Calculations on the gas-phase dissociative ionization e⁻ + Ti(vinyl)(NMe2)3 → Ti(vinyl)(NMe2)2 + NMe2⁺ (rearranged) + 2 e⁻ with r2SCAN-D4//ωB97X-D3(BJ) (remark: not checked against measurements) yield an E<sub>th</sub> (thermochemical, 0 K) of 9.35 eV.

With r2SCAN-D4//ωB97X-D3(BJ), we obtain for the gas-phase ion-pair formation e⁻ + V(NtBu)I3 → V(NtBu)I2⁺ + I⁻ + e⁻ (remark: not checked against measurements) an E<sub>th</sub> (thermochemical, 0 K) of 7.33 eV.